DFT (PBEsol) predicts that LuCuZnAs2 (P3m1) has a heat of formation of -0.6 eV/atom.
r2SCAN meta-GGA gives the (100) W2Nb surface (Cmmm, #65) (9.6 Å thick film) a surface formation energy of 3.8 J m⁻².